Q: What does HSE12s give for IrGe2 (space group Pnnm)?
A: The bulk modulus is 162 GPa.

Task: estimate the r²SCAN result for Nb5VMo2 (space group C2).
Answer: bulk modulus 197 GPa

Q: What does HSE06+D3(BJ) give for AsS5F (space group P1)?
A: The bulk modulus is 19 GPa.

Task: estimate the GGA-PBEsol result for Sn2CSi5 (space group P-42m).
Answer: bulk modulus 85 GPa

Q: What does HSE give for Sc2Ni8AlIn (space group Immm)?
A: The bulk modulus is 145 GPa.

Task: estimate the GGA-PBEsol result for Zr6C5 (space group C2/m).
Answer: bulk modulus 197 GPa

Q: What does MACE-MPA-0 (machine-learned potential) give for Ca3Sc4O9 (space group R-3)?
A: The bulk modulus is 130 GPa.

Q: What does GGA-PBEsol give for Sc3Ni2Zn (space group P4/mmm)?
A: The bulk modulus is 106 GPa.

Task: estimate the SevenNet-0 (machine-learned potential) result for TaRu3B (space group Pm-3m).
Answer: bulk modulus 258 GPa

Task: estimate the GGA-PBEsol result for NiAs-type AlAs (space group P63/mmc).
Answer: bulk modulus 90 GPa
In experiments on it, the bulk modulus is 73 GPa (NiAs type, high-pressure phase, extrapolated to zero pressure, EDXD).

Task: estimate the PET-OMAD-S (machine-learned potential) result for InGa3BNP4 (space group Cm).
Answer: bulk modulus 95 GPa

Task: estimate the PET-OMat-S (machine-learned potential) result for Zr2GaC MAX phase.
Answer: bulk modulus 109 GPa

Task: estimate the GGA-PBEsol result for CsO3Cl (space group P21/m).
Answer: bulk modulus 11 GPa

Task: estimate the HSE result for RuCu3 (space group Cmmm).
Answer: bulk modulus 177 GPa

Q: What does GGA-PBEsol give for RaMgAsH (space group P3m1)?
A: The bulk modulus is 40 GPa.

Task: estimate the HSE result for TaRu2Ag (space group I-4m2).
Answer: bulk modulus 254 GPa